DFT results

## Mg₃Sb₂P₄ (P-43m, #215), point defect V_{Sb}⁰ (site 1 of 2), 36 atoms per supercell
r²SCAN results
electronic DOS in a window of about ±0.4 eV centered on the Fermi energy: 0.200 states/eV per atom